First-principles data

We ran PBE0@PBE on RbNaO (space group No. 129) and found that its theoretical smallest direct gap is 2.993 eV.
We ran MS2 on TiV2 (space group No. 227) (under uniaxial strain of +0.75% in the [111] direction) and found that its density of states within about 0.2 eV of the Fermi level is 2.687 states/eV per atom.
When CoNiO2 (space group No. 166) (biaxially strained by -3.6% in the (0001) plane) is calculated with DFT-PBEsol, the volume is 9 Å³/atom.
When Mn2NiAuSb2 (space group R3m) is calculated with WC, the density of states within about 0.2 eV of the Fermi level is 0.245 states/eV per atom, the spin polarisation near the Fermi level is 46.63 % and the largest spin moment on one atom is 3.990 μB.
We ran SevenNet-0 (machine-learned potential) on MnFeTi4O8 (space group No. 216) and found that its volume is 11 Å³/atom.
We ran DFT-PBEsol on Zr10AlPb6Sn (space group P-31m) (+1.5% uniaxial strain along [11-20]) and found that its volume is 22 Å³/atom.
When ordered ZnS0.6Se0.4 (space group No. 160) (biaxially strained by -1.5% in the (10-10) plane) is calculated with DFT (LDA), the energy relative to the unstrained cell is 4.178 meV/atom and the mean in-plane stress, positive in tension is -2.111 GPa.
We ran vdW-DF2 on Ba2LaCo3O7 (space group No. 47) and found that its density of states within about 0.4 eV of the Fermi level is 0.674 states/eV per atom, its spin polarisation near the Fermi level is -73.66 % and its largest spin moment on one atom is 2.160 μB.
We ran Stillinger-Weber (force field) on ordered Cd0.25Hg0.25Zn0.5S (space group No. 156) (biaxially strained by +2% in the (0001) plane) and found that its energy relative to the unstrained cell is 7.863 meV/atom and its mean in-plane stress, positive in tension is 2.745 GPa.
When Cr3Fe3GaBi (space group No. 6) (uniaxially strained by -4.5% along [100], zero transverse strain) is calculated with DFT-PBEsol, the density of states within about 0.2 eV of the Fermi level is 0.897 states/eV per atom, the spin polarisation near the Fermi level is 11.93 %, the largest spin moment on one atom is 1.829 μB and the uniaxial stress, positive in tension is -12.65 GPa.
We ran mBJ on ordered Li0.8Na0.2F (space group No. 139) and found that its electron effective mass is 0.83 m_e.
When ordered NiPdGe0.5Si1.5 (space group No. 6) (constrained to the Pt2Pd2GeSi3 lattice) is calculated with DFT-PBEsol, the density of states within about 0.2 eV of the Fermi level is 0.338 states/eV per atom.
When AlSiGeTaO8 (space group No. 119) (biaxially strained by -0.5% in the (001) plane) is calculated with DFT (r2SCAN), the strain normal to the (001) plane is 0.379 %.
When SnSi2C3 (space group No. 119) (biaxially strained by +1.2% in the (001) plane) is calculated with PBE+D3(BJ), the theoretical band gap is 1.2 eV.
When YSc4GaN6 (space group No. 8) is calculated with PET-OMat-S (machine-learned potential), the volume is 12 Å³/atom.
We ran DFT-PBEsol on Li3VTe4 (space group No. 221) and found that its volume is 26 Å³/atom.